Calculated properties

[HSE06 on r2SCAN geometries] melt-quenched amorphous InGaZnO4 (quench rate 270 K/ps), O atom (bonded to 2 In, 1 Ga and 1 Zn; 3.48 Å from the defect) at an O vacancy (charge 0; the missing O was bonded to 2 Ga and 1 Zn; nearest metals Zn at 1.6 Å, Ga at 1.8 Å, Ga at 1.8 Å, Zn at 3.2 Å and In at 3.4 Å) (remark: such values missed their lab check; a learned potential made the glass): quadrupole coupling C_Q of ¹⁷O = -2.61 MHz
[r2SCAN+rVV10] layer-doped t-HfO2 (P42/nmc, Zr cation fraction 75%, adjacent cation planes parallel to the polar phase's bc plane filled in succession), variable-cell relaxation to zero stress, Zr24Hf8O64 supercell (remark: not checked against measurements): Hill bulk modulus = 199 GPa, Hill shear modulus = 75 GPa
[r2SCAN+rVV10] AlMe2(OiPr) adsorbed on bare monoclinic HfO2(-111), 0.76 intact molecules per nm²: net Bader charge on the adsorbate = 0.13 e, vacuum level shift on adsorption = -0.31 eV
[LDA] SrHfO3 (perovskite, 8 f.u. cell, 1 Ta in place of Hf, 1 N in place of O), lowest-energy configuration found, zero stress, space group P1, pseudocubic axes with a ≤ b ≤ c (remark: not checked against measurements; the cell is polar, so this may be a frozen ferroelectric's response; includes local shifts around the defects): ionic polarization from formal charges = 2.6 μC/cm²
[r²SCAN] amorphous In-Zn oxide (In:Zn = 1:5), Zn atom (bonded to 4 O; 3.87 Å from the defect) at interstitial H (charge -1; as H on metal; nearest metals Zn at 1.6 Å, Zn at 1.7 Å, Zn at 2.4 Å, Zn at 2.6 Å and Zn at 3.1 Å) (remark: such values missed their lab check; a learned potential made the glass; usually not the lowest form at this charge): quadrupole coupling C_Q of ⁶⁷Zn = 12.1 MHz, field-gradient asymmetry η = 0.70
[r2SCAN-D4//ωB97X-D3(BJ)] the gas-phase ion-pair formation e⁻ + TaF5(C2H4) → TaF4(C2H4)⁺ + F⁻ + e⁻ (remark: not checked against measurements): thermochemical threshold energy at 0 K = 9.69 eV
[HISS] N on O's site in amorphous Ga-Zn oxide (Ga:Zn = 5:1), at an O site originally bonded to Ga at 1.87 Å, Ga at 1.93 Å, Ga at 1.95 Å (remark: a learned potential made the glass; not checked against measurements, and a related check on crystals missed; one site in one model): transition level below conduction band (+1/-1) = 1.84 eV, transition level above valence band (+1/-1) = 2.46 eV
[r²SCAN] β-Si3N4 [P63/m], Mg on Si's site, charge -2, Cs symmetry, local vibrational mode: the 2nd highest of 3, mostly of atoms other than the defect's Mg: share of the mode's kinetic energy (on an N 1.94 Å from the defect's Mg, the higher in share of 2 such) = 0.38, share of the mode's kinetic energy (on an N 1.94 Å from the defect's Mg, the lower in share of 2 such) = 0.31, share of the mode's kinetic energy (on an N 1.95 Å from the defect's Mg) = 0.04
[r²SCAN] a-In–Ga–Zn–O with cation ratio In:Ga:Zn = 1:1:2, Ga atom (bonded to 4 O at 1.82 to 1.88 Å), quenched structure 6, no defects (remark: such values missed their lab check; a learned potential made the glass): quadrupole coupling C_Q of ⁷¹Ga = -13.1 MHz, field-gradient asymmetry η = 0.42
[ωB97M-V//ωB97X-D3(BJ)] the gas-phase dissociation HfBr(NMe2)3 → HfBr(NMe2)2 + NMe2 (remark: not checked against measurements): bond dissociation energy at 0 K = 4.25 eV
[ωB97X-D3(BJ)] gaseous Mo(NtBu)F2⁻, doublet, anion of: (tert-butylimido)difluoromolybdenum: Mo-N distance = 1.721 Å, Mo-F distance (center to ligand) = 1.933 Å, F-Mo-F angle = 116 degrees, smallest F-Mo-N angle = 122 degrees, largest F-Mo-N angle = 123 degrees
[r²SCAN] zinc-blende SiGe [F-43m], Ga on Si's site next to interstitial H, an ordered alloy, charge 0, Cs symmetry, local vibrational mode: the 4th highest of 4 found about its light atoms, mostly of atoms other than the defect's H, in a phonon gap: share of the mode's kinetic energy (on a Ga 1.69 Å from the defect's H) = 0.52, share of the mode's kinetic energy (on a nearby Ge, the highest in share of 3 such) = 0.23, share of the mode's kinetic energy (on a nearby Ge, the 2nd highest in share of 3 such) = 0.08, share of the mode's kinetic energy (on a nearby Ge, the 3rd highest in share of 3 such) = 0.07
[RPBE] cluster of 3 Sn atoms on the clean Ti termination of TiN(111), lowest-energy isomer identified, without surface reaction (remark: the same calculation in r2SCAN+rVV10 missed its lab check; a much lower form may have been missed; the slab's magnetism may be an artefact): binding energy per atom against free atoms (positive if bound) = 3.94 eV
[PBEsol on rescaled r2SCAN geometries] scandium trialuminide [Pm-3m], freestanding 1.55-nm-diameter nanowire oriented along the [110] direction, wire stoichiometry Al48Sc16, 64 atoms in the 1D unit cell (remark: not checked against measurements): excess energy over the bulk crystal (0 K) = 0.433 eV/atom, excess energy per nominal surface area (0 K) = 1.59 J/m²
[r2SCAN+rVV10] monoclinic (P21/c) HfO2 with Al on 6.25% of the cation sites and compensating vacancies on 1.56% of the O sites, clamped to the polar phase's (001) plane at -3% biaxial strain, in its own lowest orientation, one quasi-random Hf30Al2O63 cell: effective coordination number of Al = 5.3, mean bond length of Al = 1.912 Å, effective coordination number of Hf = 6.5, mean bond length of Hf = 2.094 Å, effective coordination number of O = 3.3, mean bond length of O = 2.082 Å
[HSE06 on r2SCAN+rVV10 geometries] M-phase (P21/c) ZrO2 (100) film with 6 layers of metal ions and vacuum on both sides, 28 Å² surface cell, 1 H2O added to each of the top and bottom faces (remark: not checked against measurements): energy relative to the bulk monoclinic (P21/c) phase and free H2O at 0 K = 201.9 meV per cation